Computed values

When a small electron polaron in HgCu2SiTe2S2 (space group C2, #5) is calculated with r²SCAN (remark: no self-trapped carrier was found), the self-trapping energy is 0.00 eV.
When a self-trapped hole (STH) in RbCs2Ge2Br7 (space group C2/m, #12) is calculated with r2SCAN+rVV10 (remark: no self-trapped carrier was found), the self-trapping energy is 0.00 eV.
We ran r²SCAN on a small electron polaron in Nb3Sc11O24 (space group P1, #1) and found that its self-trapping energy is 0.71 eV, its energy level below the conduction band minimum is 1.53 eV and its distortion energy E_dist is 0.82 eV.
When a self-trapped hole (STH) in Ge2P2S6 (space group Pc, #7) is calculated with r2SCAN+rVV10, the self-trapping energy is 0.23 eV, the level position above the VBM is 0.96 eV and the distortion energy E_dist is 0.73 eV.
When a small electron polaron in Zn2CaSb2 (space group P-3m1, #164) is calculated with r2SCAN+rVV10 (remark: no self-trapped carrier was found), the self-trapping energy is 0.00 eV.
We ran r²SCAN on a small electron polaron in Ba8Al10O41B12 (space group P-1, #2) and found that its self-trapping energy is 0.33 eV, its energy level below the conduction band minimum is 2.52 eV and its distortion energy E_dist is 2.19 eV.
We ran r2SCAN+rVV10 on a self-trapped electron in SrBiS2F (space group P4/nmm) (remark: By its imaginary polar vibration the perfect crystal would distort at 0 K, and these numbers are for the undistorted form; no self-trapped carrier was found) and found that its self-trapping energy is 0.00 eV.
We ran r2SCAN+rVV10 on a small electron polaron in C4H2Cl2N4O2 (space group C2/c, #15) and found that its self-trapping energy is 0.31 eV, its energy level below the conduction band minimum is 0.72 eV, its distortion energy E_dist is 0.41 eV and its hopping barrier is 0.14 eV.
When a self-trapped hole (STH) in In5Ba2P5 (space group Pnma, #62) is calculated with r2SCAN+rVV10 (remark: no self-trapped carrier was found), the self-trapping energy is 0.00 eV.
We ran r²SCAN on a self-trapped hole (STH) in KGeO5P (space group Pna2_1, #33) and found that its self-trapping energy is 1.18 eV, its level position above the VBM is 2.64 eV, its distortion energy E_dist is 1.46 eV and its hopping barrier is 0.51 eV.
When a small electron polaron in BiSr4I5 (space group C2/m, #12) is calculated with r2SCAN+rVV10 (remark: no self-trapped carrier was found), the self-trapping energy is 0.00 eV.
We ran r²SCAN on a self-trapped hole (STH) in ZrSiO4 (space group I4_1/amd, #141) and found that its self-trapping energy is 0.32 eV, its level position above the VBM is 1.27 eV, its distortion energy E_dist is 0.95 eV and its hopping barrier is 0.12 eV.
When a self-trapped electron in Na3AgO2 (space group Ibam) is calculated with r²SCAN (remark: no self-trapped carrier was found), the self-trapping energy is 0.00 eV.
We ran r²SCAN on a small electron polaron in Hf2CuLaN4 (space group Cmcm, #63) (remark: no self-trapped carrier was found) and found that its self-trapping energy is 0.00 eV.
We ran r2SCAN+rVV10 on a self-trapped hole (STH) in AlGaCu2Te4 (space group I-4, #82) (remark: no self-trapped carrier was found) and found that its self-trapping energy is 0.00 eV.
When a self-trapped hole in BaRh2Ge4S6 (space group Pbca) is calculated with r²SCAN (remark: no self-trapped carrier was found), the self-trapping energy is 0.00 eV.
When a self-trapped hole (STH) in orthorhombic Zn2BaAs2 is calculated with r²SCAN (remark: no self-trapped carrier was found), the self-trapping energy is 0.00 eV.
When a small electron polaron in chalcopyrite MgGeAs2 is calculated with r²SCAN (remark: no self-trapped carrier was found), the self-trapping energy is 0.00 eV.
We ran r2SCAN+rVV10 on a small electron polaron in CdMg3Te4 (space group P-4m2, #115) (remark: no self-trapped carrier was found) and found that its self-trapping energy is 0.00 eV.
When a small electron polaron in Al7InN8 (space group Cm, #8) is calculated with r²SCAN (remark: no self-trapped carrier was found), the self-trapping energy is 0.00 eV.
We ran r2SCAN+rVV10 on a self-trapped hole in Bi2WO4(TeO3)2 (space group C2/c) and found that its self-trapping energy is 0.14 eV, its level position above the VBM is 1.26 eV and its distortion energy E_dist is 1.12 eV.
We ran r²SCAN on a small electron polaron in HfCu2Se3 (space group C2/m, #12) (remark: no self-trapped carrier was found) and found that its self-trapping energy is 0.00 eV.
We ran r²SCAN on a self-trapped hole (STH) in HfCs2F6 (space group P-3m1, #164) and found that its self-trapping energy is 1.89 eV, its level position above the VBM is 4.71 eV and its distortion energy E_dist is 2.82 eV.
We ran r²SCAN on a self-trapped hole (STH) in LaSiBO5 stillwellite (space group P3_1, #144) and found that its self-trapping energy is 0.99 eV, its level position above the VBM is 2.42 eV and its distortion energy E_dist is 1.43 eV.